Calculated properties

formula & space group & system & theory & remark & result \\
\hline
Rb2K2ZnBi2 & R-3m & - & DFT-PBEsol & - & computed smallest valence-to-conduction band gap at the same k-point 0.584 eV \\
Ca3Fe2O4Cl2 & I4/mmm & - & r2SCAN+rVV10 & - & mean density of states in a window of roughly ±0.4 eV centred on EF 0.177 states/eV per atom; spin polarization near EF -53.48 %; highest spin moment of any atom 3.367 μ_B \\
Na2AgAsS4 & I-4 & - & DFT-r2SCAN & - & volume 23.1 Å³ per atom \\
SnZn3S2Se2 & Cmm2 & - & DFT-r2SCAN & - & volume 23.1 Å³ per atom \\
Nb3VO10 & P1 & -0.8% biaxial strain in the (001) plane & DFT-PBEsol & - & E_strain 1.146 meV atom⁻¹; average in-plane normal stress (+ tensile, − compressive) -1.733 GPa \\
NbMoW2Ru4Co8 & I4mm & at 5 GPa & MACE-MPA-0 (machine-learned potential) & - & volume 12.5 Å³ per atom \\
La6C2BiSb & Fm-3m & - & DFT-HSE06 & - & incompressibility 67 GPa \\
KBe2F5 & C2 & -0.5% uniaxial strain along [001] & DFT-r2SCAN & - & E_strain 0.116 meV atom⁻¹; axial stress under uniaxial loading (tensile positive) -0.131 GPa \\
wurtz-stannite Cu2HgSiSe4 & - & - & DFT-HSE06 & - & computed smallest valence-to-conduction band gap at the same k-point 1.078 eV; median photon energy of the optical transitions 4.977 eV \\
TiNbSe2Te2 & C2/m & - & rev-vdW-DF2 & - & E_form -0.72 eV atom⁻¹ \\
CaLa2Se3 & P-3m1 & - & SCAN & doubtful: it includes the strain energy of another functional's geometry & E_form -2.22 eV atom⁻¹ \\
AlB3As4 & R3m & +3% axial strain along [1-100] at fixed cross-section & HSE12 & - & computed electronic band gap 0.95 eV \\